Simulation summary

Sr2ZrPbO6 (Amm2) / r2SCAN / average volume per atom: 14.8 Å^3/atom